First-principles data

Within HSE06+D3(BJ), the H interstitial near the amorphous HfO2/monolayer WS2 interface (monolayer WS2, 0.4 Å from interface 2, O CN = 1 at q = +1, Hf CN = 1 at q = -1) (remark: one site in one model) is found to have a closest-neighbor bond length of the H atom, to Hf, charge state -1 of 1.933 Å and a Q(H) from IAO analysis, charge state -1 of -0.37 e.